crystal  space group  case  method  result
Li3FeN2  Ia-3  transition: Néel  r2SCAN linear response  molecular-field Néel point from a linear-response calculation 2137 K; Curie-Weiss temperature from linear response -1861 K
LiCuMn3Te4  Pna21  transition: Néel  r2SCAN linear response  molecular-field Néel point from a linear-response calculation 317 K; Curie-Weiss temperature from linear response -394 K; energy width of the spin-wave dispersion from a linear-response (LR) calculation 42 meV; linear-response magnon speed 12.4 km/s